crystal & symmetry & system & functional & remark & result \\
\hline
bare C54-TiSi2(001) & - & etch step CCl4(g) → CCl (on 2 Si and 1 Ti) + Cl (on 1 Si and 1 Ti) + 2 Cl (each on 1 Ti) (CCl4 breaking its C-Cl bond), cell area 1.57 nm² & rev-vdW-DF2//r2SCAN+rVV10 & not checked against measurements; the surface is metastable, as it has a lower form & reaction energy (from the separated reactants to the product) -7.80 eV \\
Al(C2H5)2(EtCp) adsorbed on Al/Ir-terminated IrAl(110) & - & - & RPBE//rev-vdW-DF2 & the same calculation in rev-vdW-DF2 missed its lab check & adsorption energy (negative if bound) -0.95 eV; formation energy (against Al(s), CH4(g) and H2(g)) 10.29 eV \\
nitrogen at the Σ13 (320) symmetric tilt boundary about the [001] axis in fcc copper & - & interstitial solute, 4.34×10¹⁴ atoms/cm² & r2SCAN & - & shortest N-Cu distance 1.81 Å; Bader charge of the N solute -1.25 e; expansion normal to the boundary, relative to the clean one 0.15 Å \\
wurtzite Al₀.₆₇Sc₀.₃₃N alloyed with Zn and Hf at 2.08% and 2.08% of the cation sites, respectively & - & zero stress, single Al₃₀Sc₁₆HfZnN₄₈ SQS, monodomain state & r2SCAN+rVV10 & this method missed its lab check & piezoelectric constant d33 24.8 pm/V; piezoelectric constant d31 -8.9 pm/V; piezoelectric constant d15 -2.4 pm/V; piezoelectric constant d33,f of a clamped film (along c) 13.02 pm/V \\
added hydrogen atom in amorphous TiN & - & one cell, ground-state site, nearby Ti at 1.91, 1.93, 2.02 and 2.02 Å & r2SCAN & a learned potential made the glass & Bader charge of H -0.67 e; rough partial volume of H 3.0 Å³; largest displacement of a host atom (one of Ti) 1.20 Å \\
amorphous InGaZnO4 of low density (5.24 g/cm³) & - & In atom (bonded to 6 O; 3.85 Å from the defect) at an O vacancy holding one H (charge -1; as H on metal; the missing O was bonded to 2 In, 1 Ga and 1 Zn; nearest metals Zn at 1.8 Å, Ga at 1.9 Å, In at 2.0 Å, In at 2.6 Å and In at 3.8 Å) & r2SCAN & not checked against measurements; a learned potential made the glass; it may ionize in a larger cell; metals trap two of the electrons, and in HSE06 such forms are almost never as stable as charge +1; without the cell's charged background, about 0.2 eV higher per unit of positive charge; with the core hole its sign may differ & initial-state In 1s binding-energy shift (relative to its element's mean in the defect-free film) 0.02 eV; initial-state In 1s binding-energy shift (relative to the same atom without the defect) 0.08 eV \\
rock-salt titanium nitride & Fm-3m, cubic & vacancy-assisted diffusion of substitutional tantalum on titanium sites, path: the lowest for long-range travel & r2SCAN & not checked against measurements & migration barrier 4.86 eV; migration volume (positive if pressure raises the barrier) 7.1 Å³; slope of the migration barrier with tensile biaxial strain in the (001) plane (minimum over orientations) -360 meV/%; slope of the migration barrier with tensile biaxial strain in the (001) plane (maximum over orientations) -130 meV/%; slope of the migration barrier with tensile strain under uniaxial stress along [100] (minimum over orientations) -148 meV/%; slope of the migration barrier with tensile strain under uniaxial stress along [100] (maximum over orientations) 41 meV/% \\
tungsten & Im-3m, cubic & yttrium replacing tungsten at the pure screw (1/2)⟨111⟩ dislocation, b = 1/2⟨111⟩, line direction ⟨111⟩, defect spacing of 8.2 Å along the line & PBEsol & the same calculation in r2SCAN missed its lab check & binding energy to the dislocation (positive if they attract) 0.46 eV \\
bare AlN(10-10) surface & - & surface Al atom (bonded to 3 N, and to Cl of the adsorbate; 0.1 Å above the adsorbate-free surface's top heavy atom) beside reacted BCl3 (split into BCl2 (on Al and N) and Cl (on Al)), adsorbed at an areal density of 1.08/nm² & PBEsol ΔSCF on r2SCAN+rVV10 geometries & its lab check passed, but had no case like this; other products may be lower & core-level Al 2p3/2 binding-energy shift (relative to the substrate's own line) 0.14 eV \\
amorphous HfO2 on amorphous InGaZnO4 & - & Hf atom (bonded to 7 O at 1.99 to 2.50 Å; 5.3 Å into the amorphous HfO2 from the interface) in a stack & HSE06 & one small model of the interface & intrinsic-atomic-orbital (IAO) charge of Hf (ground state) 1.52 e \\
amorphous SiO₂ with 4.1 OH/nm² & - & band of the Si-O stretch of O bonded to Hf and Si (mixed with the symmetric Hf-O stretch of O bonded to Hf and Si; the higher in wavenumber of 2 such; one mode per cell) at the reacting site after the step O-H* + O-HfCl3* → (O)2HfCl2* + HCl (earlier: HfCl4 binds at O-H and loses Cl as HCl), simulation cell of 1.5 nm² & PBEsol & one small patch, and a learned potential made the glass; the product may have lower forms & mean length of the stretching bonds 1.628 Å \\
cubic MgO (100) slab model (rock salt, Fm-3m, 8 cation layers, no substrate) & - & (2×2) surface cell, 2 × (O → NH) substitution per face per 35 Å² & PBEsol on r2SCAN+rVV10 geometries & not checked against measurements; sensitive to the arrangement of H & magnitude of the difference between its faces' vacuum levels 0.00 eV \\